According to r2SCAN, NaS2 [I-42d] has a compression modulus of 23 GPa.

At the r2SCAN level, ZrTa3C4 [I4/mmm] shows a compression modulus of 312 GPa.

At the r2SCAN level, Ca3CrN3 [Cmcm, #63] shows a compression modulus of 94 GPa.

According to r2SCAN, TmMn2 [P63/mmc, #194] has a compression modulus of 58 GPa.

When CuBr (F-43m) is measured, the bulk modulus is 38.7 GPa. According to r²SCAN+rVV10, zinc-blende cuprous bromide has a compression modulus of 54 GPa.

According to r2SCAN, cubic antiperovskite Ca3SbN has a compression modulus of 63 GPa.

At the PBEsol level, CaCuIn2 [Cmcm, #63] shows a compression modulus of 59 GPa.

According to r²SCAN+rVV10, Tl3PO4 [P63] has a compression modulus of 20 GPa.

At the r2SCAN level, Co4H [P-3m1, #164] shows a compression modulus of 218 GPa.

According to r2SCAN, YHf2N3 [P63/mmc] has a compression modulus of 230 GPa.

According to r2SCAN, Li4Ca3Si2N6 [C2/m, #12] has a compression modulus of 107 GPa.

According to r²SCAN+rVV10, AgZn2AlSe4 [I-42m, #121] has a compression modulus of 66 GPa.

According to r²SCAN+U, MgFeTi4O10 [Amm2] has a compression modulus of 181 GPa.

At the r²SCAN+rVV10 level, InAlSeS2 [Cmc21, #36] shows a compression modulus of 38 GPa.

According to r²SCAN+rVV10, Zn3TeS2 [Fdd2, #43] has a compression modulus of 69 GPa.

According to r²SCAN+U, BaMn2CmO6 [P4/mmm, #123] has a compression modulus of 178 GPa.

According to r2SCAN, SrCu5P2 [Immm, #71] has a compression modulus of 105 GPa.

According to PBEsol, Y3SiN [P4/mbm, #127] has a compression modulus of 101 GPa.

At the r²SCAN+rVV10 level, sillenite Bi12AlO20 shows a compression modulus of 69 GPa.

At the r²SCAN+rVV10 level, CuInTeS [I212121, #24] shows a compression modulus of 62 GPa.

According to r2SCAN, Mg2Cd3TeS4 [Cmc21, #36] has a compression modulus of 54 GPa.

According to r2SCAN, La3InTe6 [Cmc21] has a compression modulus of 37 GPa.

According to r²SCAN+rVV10, Nd4AsTe3 [Cmmm, #65] has a compression modulus of 66 GPa.

According to r2SCAN, OsGa [Pm-3m, #221] has a compression modulus of 259 GPa.

According to r²SCAN+rVV10, LiSr2AlGe2 [Ibam] has a compression modulus of 46 GPa.

According to r2SCAN, Mn2Pd4InSb [R-3m, #166] has a compression modulus of 135 GPa.

At the r2SCAN level, Y2Zr2N3 [C2/m, #12] shows a compression modulus of 158 GPa.

According to r²SCAN+rVV10, Hf2CSb [P63/mmc, #194] has a compression modulus of 157 GPa.

At the r2SCAN level, MnFe2Ga3 [Cmmm, #65] shows a compression modulus of 127 GPa.

At the r2SCAN level, K3Se2S [P-62m, #189] shows a compression modulus of 19 GPa.

At the r²SCAN+U level, Cr4SnS8 [F-43m, #216] shows a compression modulus of 62 GPa.

At the r²SCAN+D4 level, Tb2CF2 [P-3m1] shows a compression modulus of 131 GPa.